Task: estimate the optB88-vdW result for ordered GeTe$_{1.5}$Se$_{0.5}$ (Cm).
Answer: density of electronic states g(E) within roughly 0.4 eV on either side of the Fermi level 0.455 states/eV per atom